DFT results

Re on Ga's site in wurtzite GaN (P63mc) (in its lowest form at each charge) was studied in DD-r2SCAN (remark: not checked against measurements), where its (+2/+1) charge transition level above the VBM equals 2.28 eV, its rate of change with pressure of ET − EV for the (+2/+1) level equals -8 meV/GPa and its pressure derivative of the (+2/+1) level depth below the conduction-band minimum equals 45 meV/GPa. Rh_3 cluster supported on a MoS2 monolayer (non-reacted adsorption configuration) was studied in r2SCAN+rVV10 (remark: this method missed its lab check; rests on an intact structure that is metastable against reacting with the surface), where its energy of the heaped or upright form less the flat-lying form equals 0.74 eV. Within DFT-r2SCAN, Ni on Ru's site at the I1 stacking fault on (0001) in Ru (P63/mmc) (remark: not checked against measurements; the reference site may not be converged) is found to have a ΔE_seg (site adjacent to the fault plane, nearest position, negative = segregation favored) of -0.154 eV. Within RPBE//rev-vdW-DF2, the reaction Co(iPr-dad)2(g) + SiCl4(g) → CoSi(s) + 4 CH3CHCH2(g) + 4 HCN(g) + 4 HCl(g) (iPr-dad: 1,4-diisopropyl-1,4-diazabutadiene) (remark: this method missed its lab check, putting depositions too far uphill) is found to have an electronic energy change of the reaction, ΔE of 6.98 eV, a reaction free energy at 200 °C with each gas at 1 bar of -1.94 eV, a reaction free energy at 300 °C with each gas at 1 bar of -3.57 eV and a reaction free energy at 400 °C with each gas at 1 bar of -5.20 eV. A surface Cu atom (bonded to 9 Cu, and to 2 C of the adsorbate; 0.1 Å above the adsorbate-free surface's top heavy atom; one of 2 alike) beside intact adsorbed CpH on clean Cu(111) (coverage = 1.14/nm2) was studied in r2SCAN ΔSCF on r2SCAN+rVV10 geometries (remark: its lab check passed, but had no case like this), where its Cu 2p3/2 BE (vs. EF, one-point calibration to experiment) equals 932.89 eV, its Cu 2p3/2 binding energy shift relative to the substrate peak equals 0.08 eV, its initial-state contribution to the Cu 2p3/2 core-level shift relative to the substrate peak equals 0.14 eV and its final-state contribution to the Cu 2p3/2 core-level shift relative to the substrate peak equals -0.06 eV. Within r2SCAN+rVV10, the ligand transfer F* + SiHCl(CH3)2 → Cl* + SiHF(CH3)2, which hands Cl to a top In atom (originally bonded to 6 F) on (01-12) facet of InF3 (simulation cell with a 1.17 nm² cross-section parallel to the surface) is found to have a Bader charge of the reacting In atom at the transition state of 2.17 e, a Bader charge of the reacting F atom at the transition state of -0.80 e, a Bader charge of the reacting Si atom at the transition state of 2.91 e and a Bader charge of the reacting Cl atom at the transition state of -0.68 e. Within ωB97X-D3(BJ), the gas-phase protonolysis TS for RhCl(PF3)2 + HCOOH → Rh(HCOO)(PF3)2 + HCl (singlet pathway) is found to have an unsigned imaginary frequency νi of 241 cm^-1 and a Hirshfeld partial charge summed over the first reactant's atoms of 0.15 e. An O atom (bonded to 1 In and 2 Ga; 3.09 Å from the defect) at an O vacancy holding two H (charge +2; as one H on metal and a hydroxyl; the missing O was bonded to 1 In, 2 Ga and 1 Zn; nearest metals Zn at 1.8 Å, In at 2.0 Å, Ga at 2.4 Å, Ga at 2.8 Å and Ga at 3.2 Å) in amorphous In-Ga-Zn oxide (In:Ga:Zn = 1:2:1) was studied in LAK on r2SCAN geometries (remark: such values missed their lab check; a learned potential made the glass; includes a lasting rearrangement of the glass), where its C_Q (e²qQ/h) of ¹⁷O equals 5.20 MHz. the gas-phase reaction TiCl4(SMe2) → TiCl4 + Me2S was studied in ωB97M(2)//PBE0-D3(BJ) (remark: not checked against measurements), where its BDE at 298 K equals 51.0 kJ mol⁻¹. Within r2SCAN-D4//PBE0-D3(BJ), the gas-phase reaction AlBr3(OMe2) → AlBr3 + Me2O (remark: this method missed its lab check) is found to have a BDE at 298 K of 126.0 kJ mol⁻¹. the reaction Mo(N(CH3)2)(NH2)* + H* → Mo(NH2)* + HN(CH3)2* on Mo/N-terminated β-Mo2N(001) was studied in rev-vdW-DF2 (remark: the saddle is only one stage's, and another may be higher; DFT didn't follow the whole path), where its d(Mo–N) at the transition state for the bond being cleaved equals 2.69 Å, its dTS(N-H), forming bond equals 1.04 Å, its modulus of the imaginary harmonic frequency of the transition structure on a rigid slab equals 118 cm^-1, its net QTAIM charge on the adsorbate in the transition state equals -0.09 e and its zero-point vibrational energy correction to the forward reaction barrier equals 0.15 eV. the reaction 3 MoO2Br2(g) + 10 SiCl4(g) + 20 H2(g) → Mo3Si(s) + 3 SiBr2(g) + 6 SiO(g) + 40 HCl(g) was studied in ωB97M-V with measured sublimation enthalpies and rev-vdW-DF2's formation energy of the solid (remark: this method missed its lab check), where its heat of reaction at 298 K (ΔH) equals 34.68 eV.